Q: What does r2SCAN+rVV10 give for the etch step (*Ge)(*GeH)2GeCl + HCl(g) → (*GeH)2GeCl2 + *GeH (HCl breaking the Ge-Ge back bond) on Ge(110) surface with each topmost Ge atom bonded to one H atom (lateral cell size: 1.36 nm²) (remark: its k-points omit Γ, so the gap may be too wide)?
A: The calculated Eg of the thin slab before reaction, surface states included is 2.13 eV, the calculated electronic band gap of the thin slab in the transition structure, with surface states included is 1.19 eV and the calculated thin-slab energy gap with the products still on the surface, taking surface states into account is 2.07 eV.

Task: estimate the r²SCAN result for Pca2₁ Hf₀.₅Zr₀.₅O₂ with 6.25% La on cation sites and 3.12% Cl on anion sites (fully relaxed, one Hf₁₅Zr₁₅La₂O₆₂Cl₂ special quasirandom structure (SQS), single-domain, x_1 along the long axis and x_3 along P, with P referenced to fluorite) (remark: not checked against measurements).
Answer: elastic stiffness C11 326 GPa, elastic stiffness C22 344 GPa, elastic stiffness C33 345 GPa, elastic stiffness C23 115 GPa, elastic stiffness C13 90 GPa and elastic stiffness C12 129 GPa

Q: What does ωB97M-V/SMD//B3LYP-D4 give for the aqueous cleavage of the Si-O bond of Si(OH)3-OB(OH)3⁻ (a cluster model of borosilicate glass) by H3PO4 with H3O⁺ (with 3 extra water molecules treated explicitly, 1 mol L⁻¹ preassembled etchant, via an associative pathway) (remark: this method missed its lab check)?
A: The electronic energy ΔE of the product complex referenced to the free reactants is -103.9 kJ/mol.

Q: What does HSE06 on r2SCAN geometries give for an O atom (bonded to 3 Ga; 2.58 Å from the defect) at an O vacancy with two H 3.9 and 4.1 Å away (charge 0; as two H on metals; the missing O was bonded to 3 Ga; the metals nearest to the vacant site are Ga at 2.1 Å, Ga at 2.1 Å, Ga at 2.8 Å, Ga at 2.9 Å and Ga at 2.9 Å) in amorphous InGaO_x (In/Ga = 1/5) (remark: such values missed their lab check; a learned potential made the glass; includes a lasting rearrangement of the glass)?
A: The oxygen-17 quadrupolar coupling C_Q is 5.34 MHz.

Task: estimate the ωB97X-D3(BJ) result for the gas-phase reaction BCl₃ + (CH₃)₃CNH₂ → BCl₂NHC(CH₃)₃ + HCl.
Answer: ΔS of reaction at 1 bar and 298 K -23.0 J/(mol K) and ZPE contribution to the enthalpy of reaction -7.5 kJ/mol

Q: What does HSE give for Pt on Si's site in HfSiO4 (space group I41/amd) (with the pure elements as reservoirs) (remark: a hybrid suits this metal reservoir poorly; not checked against measurements)?
A: The E_f(q = -2, EF = E_VBM) is 18.51 eV and the E_f(q = -4, EF = E_VBM) is 28.84 eV.

Task: estimate the r2SCAN+rVV10 result for the reaction Sr-O + H2 → Sr-H + H-O of one molecule with one Sr-O bond in SrTiO₃ (amorphous) (one reaction site selected for a low transition state, bond length 2.55 Å, 8 O on the attacked Sr, 2 Ti and 2 Sr on the leaving O, angles to that bond at O of 99°, 118° and 155°) (remark: a learned potential made the glass; other bonds change too; reducing the cations instead may be far more favourable; the attacked bond doesn't fully break).
Answer: zero-point correction to ETS, with the free gas and the empty glass as reference 0.11 eV and ZPE correction to the reaction energy (from the gas-phase molecule and pristine glass) 0.23 eV

Task: estimate the GGA-PBEsol result for the band of the bend of NH bonded to three Al (the higher in wavenumber of 2 such; one mode per cell) at the reacting site after the step O-H* + HfCl4 → O-HfCl3* + HCl on AlN(101̄0) with OH and H coadsorbed one per site on all first-layer Al and N atoms respectively (slab model with a cell area of 0.9 nm²) (remark: not checked against measurements; the product may have lower forms; rough, from few k-points).
Answer: absolute IR intensity A per cell (E ∥ surface, both directions summed) 110 km/mol

Q: What does HSE give for interstitial silicon near the interface of SiO₂ on Si₃N₄ (distance 6.6 Å into a-Si₃N₄ from interface 2, bonding: 4 N (q = +4), 1 H + 2 N + 1 Si (q = -2)) (remark: one site in one model; a metastable level; its rebonding leaves an atom further out short of a bond; the defect moves or rebonds away from this site; not converged with the cell's size; this method missed its lab check; includes rebonding)?
A: The vertical trap level ET − EV(a-Si₃N₄) for charge 0 → +1 is 0.35 eV, the E_relax after vertical transition (0 → +1) is 1.36 eV and the mass-weighted atomic displacement on charge capture or emission, ΔQ (+1/0) is 10.8 amu^½ Å.

Task: estimate the HSE result for S vacancy filled by OH₂ in a freestanding 2H-MoS₂ monolayer.
Answer: most stable charge state for EF at midgap 0.00 e, highest stable charge state 2 e and lowest stable charge state 0.00 e

Task: estimate the harmonic transition-state theory on rev-vdW-DF2 result for the reaction AlH₂* + CuI* → AlH₂I* + Cu* on Al/Cu-terminated η2-CuAl(001) (axes b < c < a) (remark: this method missed its lab check on barriers; the saddle is only one stage's, and another may be higher; DFT didn't follow the whole path).
Answer: log10 of the forward rate constant in site⁻¹ s⁻¹ at 200 °C and unit coverages 6.8, log10 of the forward rate constant in site⁻¹ s⁻¹ at 300 °C and unit coverages 7.7, log10 of the forward rate constant in site⁻¹ s⁻¹ at 400 °C and unit coverages 8.4 and log10 kb (s⁻¹ per site, unit coverages) at 300 °C 11.7

Task: estimate the r²SCAN result for the recoil ejection of CuCl from the surface of initially adsorbate-free Cu(111) slab with Cl added at an areal density of 6.1 nm⁻² (kick along the outward normal to the group CuCl as a whole with ligands that it shared with its neighbours, which has 9 Cu-Cu and 2 Cl-Cu bonds to the surface and whose Cu lies 1.86 Å below the highest atom, 0.66 nm² cell at 0 K).
Answer: mean length of the Cu-Cu bonds anchoring it to the surface, before the kick 2.51 angstrom, mean length of its Cl-Cu bonds to the surface before the kick 2.37 angstrom, Cu–Cl distance inside the group before the recoil kick 2.37 angstrom, sum of Bader charges over the group's atoms prior to recoil -0.36 e, Bader charge on the kicked Cu atom before the kick 0.15 e and avg. Bader charge (bonded Cu neighbors, pre-kick) 0.11 e

Task: estimate the HSE06 ΔSCF on r2SCAN+rVV10 geometries result for a surface O atom (bonded to 2 Al, and to In of the adsorbate; 0.5 Å below the adsorbate-free surface's top heavy atom) beside intact adsorbed InMe3 on bare amorphous Al2O3 (coverage 0.90 per nm²) (remark: its lab check passed, but had no case like this; one small patch, and a learned potential made the glass; partly dissociated, with a bond stretched by over 18%; at best metastable, as a reacted form is lower).
Answer: O 1s binding energy (referenced to the vacuum level of the adsorbate-free surface, calibrated to one measured line) 536.22 eV and XPS chemical shift of O 1s from the substrate component -0.60 eV

Q: What does HSE give for As on Si's site next to Zr on Si's site in alpha-quartz SiO2 (space group P3221) (charge 0, spin 1/2, about C1 symmetry, nucleus: Zr with 5 O at 1.92 to 2.84 Å, part of the defect, 3.25 Å from the atom with the most spin) (remark: this charge is never the stable one)?
A: The quadrupolar coupling constant of ⁹¹Zr is 43.6 MHz, the η is 0.35 and the N↑ − N↓ in the atom's Voronoi cell is 0.000 electrons.

Task: estimate the r²SCAN result for an O atom (bonded to 1 In and 2 Ga at 1.84 to 2.23 Å) in a-InGaZnO (In:Ga:Zn = 2:3:1) (melt-quench model no. 5, without defects) (remark: such values missed their lab check; a learned potential made the glass).
Answer: oxygen-17 quadrupolar coupling C_Q 5.93 MHz and quadrupole asymmetry parameter η 0.24

Task: estimate the optB88-vdW//rev-vdW-DF2 result for atomic F adsorbed on Rh(111) precovered with 9.9 F per nm² (1.01 nm² cell) (remark: the same calculation in rev-vdW-DF2 missed its lab check on clean surfaces).
Answer: adsorption energy ΔE_ads (exothermic negative) -3.01 eV and shift in adsorption energy vs. the clean surface (positive if weaker) 0.73 eV